Computed values

Within r2SCAN+rVV10, ordered In0.5Al0.5Bi in I-42d is found to have a shear modulus of 21 GPa and a Young's modulus of 54 GPa.
HfSi2N4 in R-3m was studied in r²SCAN, where its mean atomic volume equals 11 Å3/atom.
Within r²SCAN, LiAl2TaW2N6 in Cmc21 is found to have a crystal density of 9.47 g/cm3, a decomposition energy (negative if stable) of 184 meV atom⁻¹ and an energy of cohesion of 6.12 eV per atom.
LuIn3O6 in I212121 was studied in r²SCAN, where its crystal density equals 7.65 g/cm3, its decomposition energy (negative if stable) equals 18 meV atom⁻¹ and its energy of cohesion equals 5.16 eV per atom.
Rb2PdGeO4 in P42/n was studied in the study of doping limits (r2SCAN, against HSE06's band edges), where its lowest Fermi level attainable by p-type doping, referenced to the VBM equals -0.96 eV.
(C2F4)5(C2IF3) in P1 was studied in rev-vdW-DF2, where its crystal density equals 2.20 g/cm3 and its decomposition energy (negative if stable) equals 409 meV atom⁻¹.
Within r²SCAN, La12RuIr6 in R-3 is found to have a mean atomic volume of 30 Å3/atom.
Within r²SCAN, Sc8ZrN9 in I4/mmm is found to have a γ (most stable face and termination) of 1.41 J m⁻².
Within r²SCAN, the (120) Ta5GaSi3 surface in Pnma is found to have an electron work function of 4.4 eV.
Gd2Ir3Si in R-3m was studied in r²SCAN, where its formation enthalpy equals -1.0 eV per atom.
Within HSE06, Zn4PSeSCl in I-4 is found to have a calculated smallest valence-to-conduction band separation at the same k-point of 2.67 eV, a calculated SOC-corrected band gap of 2.62 eV, a crystal density of 4.14 g/cm3 and a decomposition energy (negative if stable) of 19 meV atom⁻¹.
Within r²SCAN, NiZr7Te14 in P3 is found to have a bulk modulus of 21 GPa.
Within r2SCAN+rVV10, Ba2MnNi2 in P-3m1 is found to have a largest local moment of 3.69 Bohr magnetons, a J_s of 0.00 T, a magnitude of the spin polarisation P at the Fermi energy of 0.00 % and an energy of the lowest non-ferromagnetic order relative to the ferromagnetic state of -133 meV per magnetic atom.
Experiment gives HfN (Fm-3m) a formation enthalpy of -369.2 kJ/mol, or -1.9132 eV/atom (298.15 K). rock-salt HfN in Fm-3m was studied in r²SCAN, where its formation enthalpy equals -1.9 eV per atom.
YBi3S6 in R-3m was studied in r2SCAN+rVV10, where its bulk modulus equals 35 GPa.
CsPt4Si4 in I4/m was studied in r²SCAN, where its mean atomic volume equals 19 Å3/atom.